{"compound": "ordered Zn0.6Hg0.4Te", "space_group": "No. 160", "method": "Stillinger-Weber (force field)", "lowest q = 0 optical phonon frequency ν_opt (minus sign if imaginary) [cm^-1]": 23.59}
{"compound": "Zn3HgSe2Te2", "space_group": "No. 6", "method": "Stillinger-Weber (force field)", "lowest q = 0 optical phonon frequency ν_opt (minus sign if imaginary) [cm^-1]": 56.74}
{"compound": "copper cadmium germanium sulfide", "space_group": "No. 82", "system": "at the lattice parameters of Cu2ZnGeS4", "method": "PET-OMat-S (machine-learned potential)", "lowest q = 0 optical phonon frequency ν_opt (minus sign if imaginary) [cm^-1]": 52.40}
{"compound": "Y2N", "space_group": "R-3m", "method": "r²SCAN", "lowest q = 0 optical phonon frequency ν_opt (minus sign if imaginary) [cm^-1]": 135.2, "ρab (phonon-limited, 300 K) [μΩ cm]": 35.52, "phonon-limited resistivity along the c axis at 300 K [μΩ cm]": 123.1, "electron-phonon coupling constant λ": 0.480, "mean free path of electrons at 300 K [nm]": 3.744}
{"compound": "SrSb2SnO6", "space_group": "No. 146", "system": "+4.5% [0001] uniaxial strain", "method": "r²SCAN", "remark": "doubtful", "lowest q = 0 optical phonon frequency ν_opt (minus sign if imaginary) [cm^-1]": 59.16, "mean electronic dielectric constant ε∞": 3.458, "mean long-wavelength refractive index": 1.860, "birefringence (ne − no)": -0.029}
{"compound": "1T-tantalum diselenide", "system": "-1% [1-100] uniaxial strain", "method": "HSE06+D3(BJ)", "lowest q = 0 optical phonon frequency ν_opt (minus sign if imaginary) [cm^-1]": 165.0}
{"compound": "CsCoS2", "space_group": "Immm", "method": "r²SCAN", "lowest q = 0 optical phonon frequency ν_opt (minus sign if imaginary) [cm^-1]": 23.50}
{"compound": "L12 PtFe3", "system": "biaxially strained by +2.4% in the (110) plane", "method": "r²SCAN", "lowest q = 0 optical phonon frequency ν_opt (minus sign if imaginary) [cm^-1]": 110.8}